Calculated properties

When Ca6As2Cl3Br3 (Pmmm) (-4.5% biaxial strain in the (001) plane, other dimensions held) is calculated with DFT-PBEsol, the theoretical band-gap energy is 1.3 eV. We ran PBE+U on Li8NiO5F (P63, hexagonal) and found that its formation enthalpy is -2.1 eV per atom. When Pt3Pd3Sb2 (I-4m2) is calculated with DFT-PBEsol, the unit-cell edge length a is 3.958 Å, the c-axis lattice parameter is 16.49 Å, the crystallographic density Dx is 14.76 g/cm3 and the mean nearest-neighbour distance is 2.767 Å. When cubic SrSnO3 (Pm-3m) is calculated with DFT-PBEsol, the average electron effective mass is 0.20 m_0. We ran DFT-r2SCAN on AgCuAuSn (F-43m, cubic) (remark: doubtful) and found that its DOS within ~0.2 eV of EF is 0.224 states/eV per atom. In experiments on Al4C3 (R-3m), the band gap is 2.0 eV (approximate value). We ran r2SCANh on rhombohedral aluminum carbide and found that its theoretical band-gap energy is 2.3 eV. When bismuth sodium titanate (C2/m, monoclinic) is calculated with DFT-PBEsol, the formation enthalpy is -2.5 eV per atom. We ran DFT-r2SCAN on CrMnP2S6 (C2) (+1.5% biaxial strain in the (001) plane) (remark: doubtful) and found that its DOS within ~0.2 eV of EF is 0.321 states/eV per atom and its degree of spin polarisation around EF is 50.63 %. We ran DFT-r2SCAN on AuPS4 (I-4, tetragonal) (remark: without LO-TO splitting) and found that its highest phonon wavenumber at q = 0 (without LO–TO splitting) is 521 cm⁻¹. When unstrained CsPbBr3 (Pnma) is measured, the bulk modulus is 15.5 GPa. We ran DFT-PBEsol on CsPbBr3 (Pm-3m) (on the lattice of CsPbI3) and found that its bulk modulus is 8 GPa. We ran SevenNet-l3i5 (machine-learned potential) on GaAl2BN4 (Cm, monoclinic) and found that its formation enthalpy is -0.9 eV per atom. We ran DFT-r2SCAN on a sheet of PtSe2 (+1% uniaxial strain in its plane, at right angles to a shortest lattice vector, other dimensions held) and found that its mean nearest-neighbour distance is 2.514 Å, its vertical height h between the lowest and highest atoms is 2.618 Å, its shortest center-to-vertex distance in the Se coordination polyhedron is 2.514 Å and its maximum distance from Se to its first-shell neighbors is 2.520 Å.